Simulation summary

Mn2B3 [Cmcm, no. 63], spin polarization neglected
functional: DFT-PBEsol
lattice constant a: 2.783 Å
lattice constant b: 17.79 Å
lattice constant c: 2.991 Å
density: 6.381 g/cm³
mean distance to the nearest neighbour: 1.890 Å

Nb2CrPt9 [P6_3/mmc, no. 194]
functional: DFT-PBE
lattice constant a: 5.623 Å
lattice constant c: 13.81 Å

TiNbAl6 [Cmme, no. 67], pressurized to 6 GPa
functional: DFT-r2SCAN
lattice constant a: 5.333 Å
lattice constant b: 8.444 Å
lattice constant c: 10.66 Å
density: 4.186 g/cm³
mean distance to the nearest neighbour: 2.655 Å
shortest distance from Al to its first shell of neighbours: 2.641 Å

Nb2CoCu [I4/mmm, no. 139], -3% [110] uniaxial strain
functional: DFT-r2SCAN
lattice constant a: 3.768 Å
lattice constant c: 16.01 Å
density: 9.011 g/cm³
mean distance to the nearest neighbour: 2.551 Å
shortest distance from Nb to its first shell of neighbours: 2.495 Å
longest distance from Nb to its first shell of neighbours: 3.025 Å

Ag8In [I4/mmm, no. 139]
functional: DFT-r2SCAN
remark: doubtful: the k-mesh, or the interpolation on it, may be too coarse
lattice constant a: 8.752 Å
lattice constant c: 4.171 Å
mean distance to the nearest neighbour: 2.896 Å

Ag3AsO3 [R3c, no. 161], under biaxial strain of +1.5% in the (0001) plane
functional: DFT-r2SCAN
lattice constant a: 8.190 Å
lattice constant c: 10.40 Å
density: 7.365 g/cm³
mean distance to the nearest neighbour: 1.979 Å
shortest distance from Ag to its first shell of neighbours: 2.268 Å
longest distance from Ag to its first shell of neighbours: 2.563 Å

moganite (silica), under biaxial strain of -1.6% in the (010) plane
functional: DFT-r2SCAN
lattice constant a: 13.59 Å
lattice constant b: 4.863 Å
lattice constant c: 8.584 Å
density: 2.713 g/cm³
mean distance to the nearest neighbour: 1.611 Å
shortest distance from O to its first shell of neighbours: 1.610 Å
expt.: unstrained SiO2 (amorphous, fused quartz glass): density 2.2 g/cm³ (293 K)

Mg2CdS2Te [Cmc2_1, no. 36]
functional: DFT-HSE06
lattice constant a: 12.78 Å
lattice constant b: 7.285 Å
lattice constant c: 6.836 Å
density: 3.681 g/cm³
mean distance to the nearest neighbour: 2.530 Å
shortest distance from Te to its first shell of neighbours: 2.786 Å

MgGa6Al [P4/mmm, no. 123], pressurized to 10 GPa
functional: DFT-r2SCAN
remark: doubtful: the k-mesh, or the interpolation on it, may be too coarse
lattice constant a: 3.878 Å
lattice constant c: 8.223 Å

1T-hafnium ditelluride, under biaxial strain of -3.6% in the (0001) plane
functional: r2SCAN+D3(BJ)
lattice constant a: 3.822 Å
lattice constant c: 6.879 Å
density: 8.274 g/cm³
mean distance to the nearest neighbour: 2.852 Å
shortest distance from Hf to its first shell of neighbours: 2.852 Å
longest distance from Hf to its first shell of neighbours: 2.852 Å
expt.: unstrained HfTe2 (CdI2 type, P-3m1): a = 3.951, c = 6.659 Å

A-type gadolinia, under biaxial strain of -0.8% in the (11-20) plane
functional: DFT-PBEsol
lattice constant a: 3.691 Å
lattice constant c: 5.787 Å
density: 8.747 g/cm³
mean distance to the nearest neighbour: 2.292 Å
shortest distance from Gd to its first shell of neighbours: 2.227 Å
longest distance from Gd to its first shell of neighbours: 2.584 Å
expt.: unstrained Gd2O3 (Ia-3): density 7.4 g/cm³ (298 K)

Ti2TaMo5 [I4/mmm, no. 139]
functional: DFT-r2SCAN
lattice constant a: 6.342 Å
lattice constant c: 6.331 Å
density: 9.864 g/cm³
mean distance to the nearest neighbour: 2.745 Å

rutile-type tantalum dioxide
functional: DFT-r2SCAN
lattice constant a: 4.974 Å
lattice constant c: 2.852 Å
density: 10.02 g/cm³
mean distance to the nearest neighbour: 2.001 Å
shortest distance from O to its first shell of neighbours: 2.001 Å
longest distance from O to its first shell of neighbours: 2.081 Å
expt.: a = 4.709, c = 3.065 Å (tetragonal), density 10 g/cm³ (tetragonal, 298 K)

Sc2TiBiO6 [R3, no. 146]
functional: DFT-r2SCAN
lattice constant a: 5.475 Å
lattice constant c: 14.51 Å
density: 5.855 g/cm³
mean distance to the nearest neighbour: 2.044 Å

VPt2S6 [R-3, no. 148], moments aligned ferromagnetically
functional: r2SCAN+rVV10
lattice constant a: 6.050 Å
lattice constant c: 15.71 Å
density: 6.335 g/cm³
mean distance to the nearest neighbour: 2.390 Å

KBa2O6I [R-3, no. 148]
functional: DFT-HSE06
lattice constant a: 6.228 Å
lattice constant c: 14.58 Å
density: 5.459 g/cm³
mean distance to the nearest neighbour: 2.106 Å